DFT results

Formula, Symmetry, Case, Functional, Remark, Result
NiAs-type molybdenum mononitride, P6_3/mmc, uniaxial strain ε = +1% along [1-100], DFT-PBE, -, mean lateral strain ε_lat -0.244 %
ordered BaZr0.5Ti0.5O3, P4/mmm, uniaxial strain ε = +1.5% along [001], r2SCAN+rVV10, -, calculated minimum direct band gap 2.459 eV
Mg3ZnGe2O8, R-3m, on the lattice of Mg3ZnSi2O8, DFT-HSE06, -, calculated minimum direct band gap 4.624 eV
ordered InGa0.5Al0.5O3, Cm, uniaxial strain ε = +1.5% along [010], DFT (LDA), -, average volume per atom 11 Å³ per atom
cubic perovskite caesium tin bromide, -, -, DFT-r2SCAN, -, hole conductivity effective mass (directional harmonic mean) 0.064 m_0
WVS3Se, P3m1, -, PBE+D3(BJ), -, D_calc 6.484 g/cm³; mean NN distance 2.397 angstrom; cell length a 3.182 angstrom; lattice constant c 11.97 angstrom; average of the 6 shortest interatomic distances from the V site 2.352 angstrom
ordered W0.5Mo0.5O3, P4/mmm, -, PET-OMat-S (machine-learned potential), -, elastic stiffness coefficient c44 76.36 GPa
ordered Si0.5Ge0.5, R3m, -, GFN1-xTB (tight binding), -, average volume per atom 23 Å³ per atom
bismuth selenide bromide (BiSeBr), Pnma, -, rVV10, -, minimum optical phonon frequency ω_min at the Γ point (imaginary modes negative) 22.05 cm-1
WNbS4, P-6m2, +3% isotropic strain within the (0001) plane, GFN1-xTB (tight binding), -, minimum optical phonon frequency ω_min at the Γ point (imaginary modes negative) 12.63 cm-1
zinc silicon nitride (ZnSiN2), P3m1, -, DFT-PBE, -, CBM effective mass 0.24 m_0
GaCaGeH, P3m1, -, DFT-PBEsol, doubtful: it includes the strain energy of another functional's geometry, formation energy from the elements -0.5 eV per atom
InTi2C MAX phase, -, uniaxial strain ε = +1.5% along [11-20], DFT-PBE, -, average volume per atom 15 Å³ per atom
glaserite K1.5Na0.5SO4, -, -1.2% isotropic strain within the (10-10) plane, PBE0@PBE, -, calculated minimum direct band gap 8.415 eV
PtZr3S8, R-3m, -1% isotropic strain within the (11-20) plane, PET-OMat-S (machine-learned potential), -, average volume per atom 22 Å³ per atom
YInN2, R-3m, at 3 GPa, HSE06@PBE, -, calculated minimum direct band gap 3.214 eV